DFT-PBEsol gives the Be interstitial in monoclinic gallium oxide (in the most stable geometry along its diffusion pathway) (remark: not checked against measurements) a relaxation volume (charge +2, Fermi level at the valence band top) of 3.9 Å³ and a relaxation volume (charge +2, Fermi level at the conduction band bottom) of 18.5 Å³.
DD-r²SCAN gives the C–H complex (C_O–H_i) in monoclinic HZO (Pc) (chemically ordered alloy, most stable configuration at every charge state) (remark: not checked against measurements) a relaxation volume (charge +1, Fermi level at the valence band top) of 6.4 Å³, a relaxation volume (charge +1, Fermi level at the conduction band bottom) of 8.6 Å³, a slope of the formation energy with tensile biaxial strain in the (001) plane (charge +1, Fermi level at the valence band top) of -93 meV/% and a slope of the formation energy with tensile strain under uniaxial stress along [100] (charge +1, Fermi level at the valence band top) of 11 meV/%.
DFT-r2SCAN gives a S-for-Ni substitution in fluorite-type nickel disilicide (remark: not checked against measurements) a relaxation volume of 12.7 Å³, a slope of the formation energy with tensile biaxial strain in the (001) plane of -78 meV/% and a slope of the formation energy with tensile strain under uniaxial stress along [100] of -23 meV/%.
DFT-r2SCAN predicts that the Ru interstitial in α-alumina (in the most stable geometry along its diffusion pathway) (remark: a rival form or path lies close; not checked against measurements) has a relaxation volume (charge +1, Fermi level at the valence band top) of 16.7 Å³ and a relaxation volume (charge +1, Fermi level at the conduction band bottom) of 24.6 Å³.